Simulation summary

We ran the Boltzmann equation for a metal (on r²SCAN's electron-phonon coupling, with PBEsol's spin-orbit correction) on B2 OsSi and found that its electron MFP at 300 K (r²SCAN, incl. SOC correction if any) is 37.8 nm, its resistivity due to electron-phonon scattering at 300 K is 6.96 μΩ cm, its electron transport relaxation time τ<sub>tr</sub> at 300 K (Drude model, r2SCAN, incl. any SOC correction) is 31.2 fs, its maximum-to-minimum directional resistivity ratio from r2SCAN with any spin-orbit coupling correction is 1.00 and its phonon-limited resistivity at 300 K along the most conductive direction (r2SCAN, with any spin-orbit correction) is 6.96 μΩ cm. We ran the Boltzmann equation for a metal (on r²SCAN's electron-phonon coupling, with PBEsol's spin-orbit correction) on Y<sub>2</sub>C<sub>2</sub>Te (C2/c) and found that its electron MFP at 300 K (r²SCAN, incl. SOC correction if any) is 4.3 nm, its resistivity due to electron-phonon scattering at 300 K is 192.82 μΩ cm, its electrical resistivity of a square nanowire 8 nm wide at 300 K (r2SCAN, with any SOC correction) is 185.5 μΩ cm, its electron transport relaxation time τ<sub>tr</sub> at 300 K (Drude model, r2SCAN, incl. any SOC correction) is 8.1 fs, its maximum-to-minimum directional resistivity ratio from r2SCAN with any spin-orbit coupling correction is 4.06 and its phonon-limited resistivity at 300 K along the most conductive direction (r2SCAN, with any spin-orbit correction) is 140.57 μΩ cm. We ran phonons alone in r²SCAN, at 300 K on GaSc<sub>2</sub>As (Cmcm) and found that its electron MFP at 300 K (r²SCAN, incl. SOC correction if any) is 8.2 nm and its resistivity due to electron-phonon scattering at 300 K is 34.69 μΩ cm. When Sc<sub>3</sub>Te<sub>2</sub>S<sub>2</sub> (C2/m) is calculated with the Boltzmann equation for a metal (on r²SCAN's electron-phonon coupling, with PBEsol's spin-orbit correction), the electron MFP at 300 K (r²SCAN, incl. SOC correction if any) is 8.0 nm, the phonon-limited electrical resistivity at 300 K (r2SCAN, including any spin-orbit correction) is 42.58 μΩ cm, the electrical resistivity of a square nanowire 8 nm wide at 300 K (r2SCAN, with any SOC correction) is 50.7 μΩ cm, the electron transport relaxation time τ<sub>tr</sub> at 300 K (Drude model, r2SCAN, incl. any SOC correction) is 15.0 fs, the electrical resistivity anisotropy ratio (max/min) is 2.08 and the electrical resistivity due to phonon scattering at 300 K along the least resistive direction is 30.40 μΩ cm.